Computed values

Crystal, Space group, System, Functional, Result, measured
Ba8Sr7Bi8CdIn8O48, "P1, no. 1", -, DFT-HSE06, density 7.42 g/cm³; energy above competing phases 18 meV/atom, -
HfTi2C2, "R-3m, no. 166", (01-18) surface plane, DFT-r2SCAN, work function 3.51 eV, -
ZrPtCu4, "F-43m, no. 216", -, DFT-r2SCAN, formation energy -0.43 eV per atom, -
hexagonal ZnS, -, -, r2SCAN+rVV10, formation energy -0.97 eV per atom, "ZnS (F-43m): formation enthalpy = -1.0674 eV/atom (298 K, more stable of two crystalline forms)"
AgSbTe2, "R-3m, no. 166", (01-15) surface plane, DFT-PBEsol, surface energy 0.34 J/m², -
InSbSe3, Cmc21, -, a fit to the RPA's screening (on r2SCAN's bands), inverse range of the screening 1.20 Å⁻¹, -
CaCu5-type GdCo5, -, (10-10) surface plane, DFT-r2SCAN, adsorption energy of H2O by r2SCAN -0.78 eV, -
Hf5Si4, "P41212, no. 92", -, DFT-r2SCAN, formation energy -0.84 eV per atom, -
Cu3Ga, "P63/mmc, no. 194", -, DFT-r2SCAN, net magnetic moment 0.00 μB per atom, -
Ca2V3O8, C2/m, -, DFT-r2SCAN, volume 12.0 Å³ per atom, -
LaAsTe, "Pnma, no. 62", -, DFT-HSE06, computed least direct gap 0.48 eV; computed band gap with spin-orbit coupling 0.39 eV, -
MgHgZn2S4, "I-42m, no. 121", (102) surface plane, DFT-r2SCAN, ionization potential 6.32 eV, -